Computed values

Formula & Space group & Theory & B$_0$ [GPa] \\
\hline
Cu$_2$HgTiTe$_4$ & I$\bar{4}$2m & PET-MAD-S 1.6 (machine-learned potential) & 52 \\